Simulation summary

At the r2SCAN ΔSCF level, an oxygen divacancy (VO–VO) in InGaZnO4 (P2/m) (Ga and Zn ordered in rows, charge +2, on the O site with 1 Zn at 1.98 Å and 3 In at 2.15 to 2.17 Å, atom: In with 4 O at 2.16 to 2.30 Å, 2.0 Å from the defect) (remark: such values missed their lab check, which had only other elements) shows an indium 3d core-electron binding energy minus its value at the same site in the defect-free lattice of 0.59 eV, an In 3d core-level shift with respect to the site-averaged pristine bulk value of 0.57 eV, an initial-state In 3d binding-energy shift with respect to the corresponding site in the pristine crystal of 1.16 eV and a final-state contribution to the In 3d core-level shift relative to the same site in the perfect crystal of -0.57 eV.